| compound | symmetry | theory | net magnetic moment [μB/atom] |
|---|---|---|---|
| rhombohedral Li4MoPdSi2 | R3m, rhombohedral | DFT-r2SCAN | 0.00 |
| orthorhombic PbSeO4 | Pmn21, orthorhombic | DFT-r2SCAN | 0.00 |
| rhombohedral Sc2MoO6 | R3, rhombohedral | r²SCAN+rVV10 | 0.00 |
| tetragonal Sc3ZrSb2 | I4/mmm, tetragonal | DFT-PBEsol | 0.00 |